Simulation summary

Calculations on a two-dimensional crystal of NbW$_2$S$_4$Te$_2$ [#8] (layer count 1) with r2SCAN meta-GGA yield a mean density of states in a window of roughly ±0.2 eV centred on E$_F$ of 0.351 states/eV per atom.
With GGA-PBEsol, we obtain for a CsRbTlSb(010) slab [#44] (slab thickness = 6.2 Å) an ionization potential of 1.4 eV.
Calculations on the (110) surface of Mo8Cr [I4/mmm] (13.1 Å film) with SevenNet-l3i5 (machine-learned potential) yield an E$_{surf}$ of 2.8 J m-2.
Calculations on Mg$_2$ZnNiO$_4$ [#65] with r2SCAN meta-GGA (remark: not the ground state) yield an electron band mass of 0.93 m_e.